Calculated properties

PBE+D3 gives Sb2SeSI2 [Pmc21] a harmonic mean of the directional hole effective masses of 0.709 m₀ and a ΔH_mix relative to SbSeI (Pnma) and SbSI (Pnma) of 3.790 meV/atom.
DFT (PBEsol) gives ordered Sr0.25Ca0.75O [R-3m] a harmonic mean of the directional hole effective masses of 0.823 m₀, a shear modulus (VRH average) of 72.81 GPa, a Hill Young's modulus E_H of 178.6 GPa, a single-crystal elastic constant C11 of 202.2 GPa and a single-crystal elastic constant C12 of 60.88 GPa.
DFT (PBE) gives ordered Sc0.6Al0.4N [Immm] a harmonic mean of the directional hole effective masses of 0.403 m₀, a shear modulus (VRH average) of 153.2 GPa and a Hill Young's modulus E_H of 369.1 GPa.
DFT (PBE) gives Cs2SnBrClI4 [I4mm] (remark: doubtful: the gap is so narrow that the bands may be inverted) a harmonic mean of the directional hole effective masses of 0.848 m₀.